orthorhombic ZrTiSi₄ (Amm2, #38), neutral Ti monovacancy (VTi), cell size N_atoms = 30; r2SCAN; electronic density of states near the Fermi level (within about 0.4 eV) 0.240 states/eV per atom
orthorhombic SrSc₂ZrO₆ (Pmc2₁, #26), neutral Sc monovacancy (VSc), cell size N_atoms = 40; PBEsol (remark: doubtful); net spin magnetisation per cell 3 μ_B
(010)-oriented orthorhombic HfTiGe₂ surface (Amm2, #38), 7.6 Å slab; PBEsol; electronic density of states near the Fermi level (within about 0.2 eV) 0.770 states/eV per atom
monoclinic Hf₂Zr₃N₅ (C2/m, #12); PBEsol; formation enthalpy -1.92 eV atom⁻¹
SnSi7Ge8 (I-4m2), neutral H interstitial, 32-atom cell; LDA (remark: doubtful); theoretical largest energy gap near the Fermi level 0.252 eV
trigonal Sn₂S₃Se (P3m1, #156), neutral S monovacancy (VS) (site 1 of 3), cell size N_atoms = 24; HSE06@PBE; theoretical largest energy gap near the Fermi level 1.040 eV; theoretical highest occupied to lowest unoccupied eigenvalue gap 1.040 eV
Mo₃S₄Te₂, neutral S monovacancy (VS) (site 1 of 4) in a sheet, cell size N_atoms = 27; HSE06 (remark: doubtful); ionisation energy 5.13 eV
(112̄0)-oriented rhombohedral PbSnSeTe surface (R3m, #160), 8.8 Å slab; r2SCAN; theoretical minimum direct energy gap 1.211 eV
rhombohedral Co₆Cu (R3̄m, #166); PBEsol; electronic density of states near the Fermi level (within about 0.2 eV) 0.966 states/eV per atom; DOS spin polarization near EF -67.34 %; maximum local spin moment 1.655 μ_B
(101̄1)-oriented rhombohedral AuAg surface (R3̄m, #166), 5.0 Å slab; PBEsol (remark: doubtful: it includes the strain energy of another functional's geometry); E_surf 1.33 J/m²
rhombohedral KNa₂Au₃Sb₂ (R3m, #160); PBE; crystallographic density Dx 6.611 g/cc; average nearest-neighbour interatomic distance 2.964 angstrom; lattice constant a 6.045 angstrom; c-axis length 21.90 angstrom; average distance from K to its 14 nearest neighbors 3.703 angstrom; average distance from Na to its 14 nearest neighbors 3.657 angstrom
MgCdZnO3 (P3m1), (11-20) surface, 6.7 Å film; PBE; average nearest-neighbour interatomic distance 1.965 angstrom; separation of the film's two opposite outermost atomic planes 5.553 angstrom; shortest nearest-neighbor distance 1.867 angstrom
(100)-oriented orthorhombic SnSi₂CGe₂ surface (Imm2, #44), 5.8 Å slab; rev-vdW-DF2; electronic density of states near the Fermi level (within about 0.2 eV) 0.298 states/eV per atom
(110)-oriented antifluorite Na₂Se surface, 19.3 Å slab; LDA (remark: doubtful: the cell isn't fully relaxed); ionisation energy 4.76 eV
Hf₂SnS₆, ultrathin sheet; WC; electron affinity (EA) 5.55 eV
orthorhombic MgZnO₂ (Pmc2₁, #26); PBE; V/N 12.3 A^3/atom
hexagonal TaC (P6₃mc, #186); PBEsol; electronic density of states near the Fermi level (within about 0.4 eV) 0.416 states/eV per atom
rhombohedral LaScBiAlO₆ (R3, #146); GW (G₀W₀@PBE); theoretical electronic band gap 3.62 eV
Ge7S2SeTe4 (Cm), neutral Te vacancy (site 4 of 4), 42-atom cell, from the pure elements; PBE; energy of formation 2.23 eV
ZrTiS2Se2 (Pm), sheet, 1 layer; optB88-vdW (remark: doubtful); electron affinity (EA) 5.50 eV
trigonal Cd₄S₃Se (P3m1, #156), N replacing S (NS) (site 3 of 3), 1 out of 12; AM05; theoretical highest occupied to lowest unoccupied eigenvalue gap 0.000 eV
B20 CoSi (P213), Ge substituting for Si, 1 in 16; SevenNet-0 (machine-learned potential); substitution energy 0.89 eV
(112̄0)-oriented rhombohedral Pb₂SnCd₂S₅ surface (R3m, #160), 6.0 Å slab; PBEsol; theoretical minimum direct energy gap 0.357 eV
trigonal NbW₃S₇Se (P3m1, #156), neutral S monovacancy (VS) (site 7 of 7), relative to the pure elements, supercell of 36 atoms; r2SCAN (remark: doubtful: it includes the strain energy of another functional's geometry); energy of formation 2.43 eV
rhombohedral Na₃K₂F₅ (R3̄m, #166); PBE0@PBE; theoretical largest energy gap near the Fermi level 9.151 eV; theoretical highest occupied to lowest unoccupied eigenvalue gap 9.151 eV
(010)-oriented orthorhombic HfTiN surface (Cmmm, #65), 7.5 Å slab; rev-vdW-DF2; theoretical electronic band gap 0.00 eV
cubic CsRbGeF₆ (F4̄3m, #216); PBE+D3(BJ); V/N 19.6 A^3/atom
Si₂AsP, neutral antisite As on the P sublattice (AsP) (site 1 of 3) in a sheet, cell size N_atoms = 36; PBE (remark: doubtful); electron affinity (EA) 3.89 eV
tetragonal HfTi₃O₈ (I4̄2m, #121); MACE-MPA-0 (machine-learned potential) (remark: doubtful: the cell and its end members may not have kept one structure); energy of mixing ΔE_mix (reference states: HfO₂ and TiO₂, both in space group P42/nmc) -5.331 meV per atom
cubic Ba₂LuNbO₆ (Fm3̄m, #225); PBE; lattice constant a 8.447 angstrom
(110)-oriented tetragonal TaNbRu₂ surface (P4/mmm, #123), 8.7 Å slab; PBEsol (remark: doubtful: it includes the strain energy of another functional's geometry); E_surf 2.73 J/m²
rhombohedral CoAl (R3̄m, #166); PBE; V/N 11.6 A^3/atom